First-principles data

- silicon (Si), complex of interstitial carbon and substitutional antimony, total magnetic moment 1 μB for q = 0 and 0 μB for q = -1: DD-r2SCAN (0/1-) CTL above the VBM 1.06 eV, (0/1-) CTL below the CBM 0.09 eV
- B2H6 adsorbed at the a-HfO2 surface with an F density of 6.7 per nm², coverage 0.84 × 10¹⁴ cm⁻², molecular state: r2SCAN+rVV10 (remark: not checked against measurements; one small patch, and a learned potential made the glass; the surface is metastable, as it has a lower form) adsorption energy E_ads (negative = exothermic) -0.57 eV
- a-In–Ga–Zn–O with cation ratio In:Ga:Zn = 4:1:1, In atom (bonded to 5 O; 3.19 Å from the defect) at an O vacancy holding two H (charge +2; as one H on metal and a hydroxyl; the missing O was bonded to 3 In; nearest metals In at 2.1 Å, In at 2.1 Å, In at 2.2 Å, In at 3.0 Å and In at 3.5 Å): HSE06 on r2SCAN geometries (remark: such values missed their lab check, which had only other elements; a learned potential made the glass; the structure isn't a minimum in HSE06) ¹¹⁵In quadrupolar coupling constant C_Q 257 MHz
- hexagonal La2O3 [P-3m1], Sc on La's site, charge -1, spin 1/2, about Cs symmetry, nucleus: Sc with 4 O at 2.00 to 2.02 Å, part of the defect, 3.52 Å from the atom with the most spin: HSE06 hybrid DFT (remark: transition-metal guests' couplings missed their lab check; the cell is far too small for this state) isotropic ⁴⁵Sc hyperfine coupling constant A_iso 11.7 MHz, b(⁴⁵Sc) (where A_∥ = a + 2b) -0.51 MHz
- Ga vacancy point defect near the junction of GaN(0001) and Al0.25Ga0.75N lattice-coherent with it in the plane, 3.5-Å depth in Al0.25Ga0.75N relative to interface 2, where Al0.25Ga0.75N meets the (000-1) N-face of GaN, 4 bonds to N: HISS (remark: one site in one model; the same calculation in HSE06 missed its lab check) Fermi level position above the GaN VBM where the stable charge state changes between 0 and -1 1.61 eV, Fermi level position above the GaN VBM where the stable charge state changes between -1 and -2 2.12 eV, Fermi level position above the GaN VBM where the stable charge state changes between -2 and -3 2.59 eV
- m-zirconium dioxide, complex of yttrium on the zirconium site and aluminum on the zirconium site, charge -1, spin 1/2, about C1 symmetry, nucleus: Al with 6 O at 1.86 to 2.12 Å, part of the defect, 1.89 Å from the atom with the most spin: DD-PBE0 on HSE06 geometries (remark: this charge is never the stable one; the isotropic part lacks core polarization) a_iso(²⁷Al) -13.3 MHz, ²⁷Al anisotropic hyperfine constant b (A∥ = a + 2b) 0.84 MHz
- pristine α-Al2O3(1-102), ordered monolayer of the amine C18H39N (R-NH2 → RNH2*, R = octadecyl), 1-molecule cell, 4.11 molecules/nm²: r2SCAN+rVV10 on rev-vdW-DF2 geometries (remark: this kind of calculation missed its lab check; such changes were mostly too negative) ΔWF upon coating (vacuum-level offset, band bending not included) -2.17 eV
- bare p(2×2) reconstruction of Ge(100), dimers buckled, reaction H2O → OH* + H* (dissociative adsorption), surface supercell of 1.28 nm²: transition-state theory on r2SCAN+rVV10 (remark: this method missed its lab check on barriers) log₁₀ of the rate of crossing the barrier from the gas, per free site, in s⁻¹, at p = 1 Torr and T = 100 °C 1.4, log₁₀ of the rate of crossing the barrier from the gas, per free site, in s⁻¹, at p = 1 Torr and T = 200 °C 1.5, log₁₀ of the rate of crossing the barrier from the gas, per free site, in s⁻¹, at p = 1 Torr and T = 300 °C 1.5, log₁₀ of the rate of crossing the barrier from the gas, per free site, in s⁻¹, at p = 1 Torr and T = 400 °C 1.6, log10 k (s⁻¹) for barrier crossing from the adsorbed state, 100 °C 3.7, log10 k (s⁻¹) for barrier crossing from the adsorbed state, 200 °C 5.4
- amorphous In-Ga oxide (In:Ga = 3:1), O atom (bonded to 4 In; 3.25 Å from the defect) at two interstitial H from a split H2 (charge 0; as one H on metal and a hydroxyl; the metals nearest to either H are In at 1.9 Å, In at 2.4 Å, Ga at 2.4 Å, In at 2.5 Å and In at 2.9 Å): HSE06 on r2SCAN geometries (remark: such values missed their lab check; a learned potential made the glass) ¹⁷O quadrupolar coupling constant C_Q 2.62 MHz
- rhombohedral BTO, niobium on the barium site: r2SCAN with HSE06 band edges (remark: less sure for a partly filled d or f shell; the host's gap is unsure) (3+/2+) CTL above the VBM 2.47 eV, (3+/2+) CTL below the CBM 1.49 eV
- F_O defect in melt-quenched amorphous InGaZnO4 (quench rate: 3 K/ps), O site, original bond lengths Zn–O 2.02 Å, In–O 2.07 Å, Zn–O 2.10 Å, In–O 2.12 Å, E_F at the CBM, referenced to ½F2 and ½O2: r2SCAN meta-GGA (remark: a learned potential made the glass; not checked against measurements; one site in one model; includes a lasting rearrangement of the glass) energy required to form the defect in charge state +1 -1.36 eV
- reaction Co(tmeda)Cl2* → Co(tmeda)Cl* + Cl* on Co(0001), tmeda: tetramethylethylenediamine: harmonic transition-state theory on optB88-vdW//rev-vdW-DF2 (remark: the same calculation in rev-vdW-DF2 missed its lab check on barriers; a pose with a barely broken bond is lower; the path may not begin at the reactant's pose; it probably has a faster way to split; no saddle was found on the path; further bonds break past the saddle) common logarithm of the rate constant of the back reaction in s⁻¹ per site, at 300 °C and unit coverages 12.1
- a-In–Ga–Zn–O with cation ratio In:Ga:Zn = 4:2:3, H atom (neighbours Zn at 1.58 Å (which has 3 O), In at 2.01 Å (5 O); nearest O at 2.60 and 2.69 Å) at interstitial H (charge -1; as H on metal; nearest metals Zn at 1.6 Å, In at 2.0 Å, Zn at 2.7 Å, Zn at 2.8 Å and Zn at 3.1 Å): LAK on r2SCAN geometries (remark: such values missed their lab check, which had only other elements; a learned potential made the glass; usually not the lowest form at this charge; includes a lasting rearrangement of the glass) ²H quadrupole coupling constant C_Q 0.071 MHz, electric field gradient asymmetry parameter 0.34
- reaction TiCpCl3(g) + 7 SiH3Cl(g) → TiSi2(s) + 5 SiCl2(g) + 5/2 C2H2(g) + 21/2 H2(g): rev-vdW-DF2 (remark: this method missed its lab check, putting depositions too far uphill) electronic energy change of the reaction, ΔE 12.33 eV, Gibbs free energy change at 200 °C for gaseous reactants and products each at 1 bar 5.26 eV, Gibbs free energy change at 300 °C for gaseous reactants and products each at 1 bar 3.96 eV, Gibbs free energy change at 400 °C for gaseous reactants and products each at 1 bar 2.65 eV
- amorphous Al2O3 between Pt(111) electrodes, O atom (bonded to 3 Al at 1.84 to 2.27 Å and 1 Pt at 2.12 Å; 2.5 Å into the amorphous Al2O3 from the electrode's outer plane) in a stack: PBEsol ΔSCF on r2SCAN geometries (remark: atoms' shifts narrowly missed their lab check; one small model of the interface; the shift's zero is unsure by a few tenths of an eV) O 1s core-electron binding energy shift (ΔCEBE), zeroed at the mean for amorphous Al2O3 lying 3 to 5.5 Å from the metal -0.93 eV, initial-state O 1s CLS relative to the average line 3 to 5.5 Å into the amorphous Al2O3 from the metal 0.51 eV, O 1s final-state shift vs. the mean BE in a-Al2O3 at 3–5.5 Å from the metal -1.44 eV
- hydrolytic cleavage of the indium–arsenic bond of the InAs model compound In(OH)2(H2O)-AsH2 by H2O in an aqueous medium, no additional explicit waters, 1 M etchant, hydrolysis path: DLPNO-CCSD(T)/CBS//B3LYP-D4 plus ωB97M-V/SMD solvation (remark: this method missed its lab check; the change with temperature is unreliable; the metal has fewer neighbors than in many solids, so may react far more easily than its film; the metal may hold too few waters; ωB97M-V's barriers on metals are below measured ones) lg(k/s⁻¹) per bond from Eyring theory in pure H2O at 80 °C -6.5, lg(k/s⁻¹) per bond from Eyring theory in pure H2O at 160 °C -3.9
- polar orthorhombic (Pca21) HfO2 with Ce on 12.5% of the cation sites, Hf28Ce4O64 SQS (one configuration), (001) film strained biaxially by -2%, collective polarization reversal, o-t-o path: r2SCAN+rVV10 volume per cation at the transition state 33.17 Å^3, calculated E_gap (at the transition state) 2.60 eV
- Ir(111) surface with a quarter monolayer of fcc-hollow O ((2×2) ordered) after taking up 11.8 F per nm², cell area 1.02 nm²: r2SCAN+rVV10 (remark: a rebuilt layer, which a real surface needn't reach; from a provisional projection; r2SCAN+rVV10's magnetism here may be an artefact) F-Ir ICOHP (avg.), added F attached to 1 Ir -4.43 eV, average covalent bond order ICOBI between F and Ir for newly added F bonded to 1 Ir 0.51
- HZO (HfZrO4) [Cmmm, #65], palladium on the hafnium site, chemical potentials referenced to the elemental phases: r2SCAN with HSE06 band edges (remark: not checked against measurements) defect formation energy with E_F halfway between the VBM and CBM 10.24 eV, stable charge state q at midgap E_F -2 e
- Pt(111)/m-HfO2(010)/Pt(111) MIM stack, O atom (bonded to 1 Si at 1.68 Å and 2 Hf at 2.06 to 2.17 Å; bonded to the added Si; 3.9 Å into the monoclinic HfO2(010) from the electrode's outer plane) at Si on Hf's site (3.2 Å into the monoclinic HfO2(010) from the electrode's outer plane) in a stack: r2SCAN ΔSCF (remark: atoms' shifts narrowly missed their lab check; one small model of the interface; atoms move off their sites; the oxide's binding energies are probably too high) O 1s BE (vs. E_F, calibrated to one measured line) 530.85 eV
- bixbyite indium(III) oxide, mercury on the indium site, charge 0, spin 1/2, on the In site with 6 O at a mean 2.19 Å, about C2 symmetry, nucleus: In with 6 O at 2.14 to 2.23 Å, 4.35 Å from the atom with the most spin, mean of 2 alike: HSE06 hybrid DFT (remark: the isotropic part lacks core polarization) principal ¹¹⁵In hyperfine coupling constant of smallest magnitude -29.3 MHz, A(¹¹⁵In) principal value (second largest in magnitude) -29.7 MHz, ¹¹⁵In HFC tensor principal value of greatest magnitude -30.9 MHz
- hydrogenated a-Si containing 10 atomic percent hydrogen (represented by H12Si108), reaction Si-Si + H2S → Si-SH + H-Si of one molecule with one Si-Si bond, Si bonded to 4 Si is attacked and Si bonded to 4 Si leaves, its back bonds at 99°, 104° and 119° to the one 2.35 Å bond chosen for a low TS: PBE0-D3(BJ) on r2SCAN+rVV10 geometries (remark: a learned potential made the glass; the highest of 2 saddles) calculated Γ-point band gap of the cell at the transition state 2.04 eV
- molybdenum (Mo) [Im-3m, #229], gallium as a solute on the (110) face, (5 4 -1) vicinal slab, no reconstruction, steps ∥ [1-11], terraces 11.5 Å across, 1 Ga/8.1 Å of step, Ga-for-Mo substitution at the step edge: GGA-PBEsol vertical position with respect to the bulk-terminated step edge (positive upward) -0.05 Å, lateral offset from the unrelaxed step edge toward the lower terrace -0.05 Å, d_min(Ga-Mo) 2.69 Å
- a-In–Ga–Zn–O with cation ratio In:Ga:Zn = 5:1:3, O atom (neighbours Zn at 1.97 Å (which has 5 O), In at 2.12 Å (5 O), In at 2.14 Å (5 O), Zn at 2.27 Å (5 O)), no defects, quench #6, broadening = 1 eV, energy calibrated to expt. ZnO peak: r2SCAN with a full core hole (remark: not checked against measurements; a learned potential made the glass) absolute height of the 1st of 3 peaks in the oxygen K-edge absorption spectrum 0.88 Mb, O K-edge absorption cross section at the 2nd of 3 peaks 0.67 Mb, O K-edge XANES intensity at the top of peak 3 of 3 (as a cross section) 0.81 Mb
- HCl* decomposition into Cl* + H* on aluminum/rhodium-terminated RhAl(110) with 6.9 Cl per nm² already adsorbed, A = 1.01 nm²: harmonic transition-state theory on RPBE//rev-vdW-DF2 (remark: any barrier to entering the layer is left out) base-10 logarithm of the reaction probability per incident gas molecule at 300 °C, if not blocked by the layer -7.0
- normal-density SiO2 continuous random network generated by bond switching, reaction Si-O + HBr → Si-Br + H-O of one molecule with one Si-O bond, TS structure for a 1.6 Å scissile bond chosen as representative, where the attacked silicon has 4 O ligands and the leaving oxygen binds 2 Si at 155° to the bond: r2SCAN+rVV10 (remark: the glass is a bond-switching model; the attacked bond doesn't fully break) imaginary vibrational frequency with the remaining glass atoms frozen 37 cm-1, Si···O separation of the attacked centre and the leaving atom 1.79 Å, separation between the Si under attack and the incoming molecule's Br 2.74 Å, interatomic distance between the reacting molecule's Br and the migrating H 2.76 Å, distance d(O–H) between the leaving and transferred atoms 0.98 Å
- iridium interstitial in amorphous hydrogenated silicon, 10 at.% hydrogen, q = 0, average of the lowest-energy sites of the cells: r2SCAN meta-GGA (remark: this method missed its lab check; a learned potential made the glass; an electronic state is unsure) shortest Ir–X distance (X = any atom) 2.29 Å
- reaction MoBr4(gas) + 12 SiHCl3(gas) ⟶ MoSi2(solid) + 4 SiBrCl3(gas) + 6 SiCl4(gas) + 6 H2(gas): RPBE//rev-vdW-DF2 (remark: this method missed its lab check, putting depositions too far uphill) electronic energy change of the reaction, ΔE -2.02 eV, Gibbs free energy change at 200 °C for gaseous reactants and products each at 1 bar -2.86 eV, Gibbs free energy change at 300 °C for gaseous reactants and products each at 1 bar -2.99 eV, Gibbs free energy change at 400 °C for gaseous reactants and products each at 1 bar -3.12 eV
- gallium zinc oxide (amorphous, 2 Ga per 1 Zn), Ga atom (bonded to 4 O; to 5 O without the defect; 2.36 Å from the defect) at an O vacancy (charge +2; the missing O was bonded to 3 Ga and 1 Zn; nearest metals Ga at 2.4 Å, Ga at 2.4 Å, Ga at 2.5 Å, Zn at 2.7 Å and Zn at 3.0 Å): HSE06 on r2SCAN geometries (remark: such values missed their lab check; a learned potential made the glass; includes a lasting rearrangement of the glass) NQCC C_Q for Ga-71 -18.1 MHz
- gallium(III) nitride (GaN), complex of a missing nitrogen atom and indium on the gallium site, most favourable atomic arrangement for each defect charge: HSE06 hybrid DFT (remark: not checked against measurements) (2+/1+) CTL above the VBM 0.00 eV, pressure coefficient of ε(+2/+1) − E_V -37 meV/GPa, pressure coefficient of E_C − ε(+2/+1) 75 meV/GPa
- Rh(111) surface step CH3OH(a) → CH2OH(a) + H(a) (1.9 MeCp/nm² preadsorbed), A = 1.57 nm²: rev-vdW-DF2 (remark: this method missed its lab check on clean surfaces' barriers; it binds differently on the clean surface; the clean surface's cell may differ in width) ΔE_TS relative to the clean surface (gas-phase reference for both) 0.07 eV
- indium gallium oxide (amorphous, 1 In per 5 Ga), Ga atom (neighbours O at 1.85, 1.87, 1.91, 1.97 and 2.09 Å; nearest metal Ga at 2.87 Å), sample 3, generated by quenching, no defect introduced: r2SCAN meta-GGA (remark: not checked against measurements; a learned potential made the glass) initial-state chemical shift of the Ga 1s binding energy from its mean in the defect-free film -0.10 eV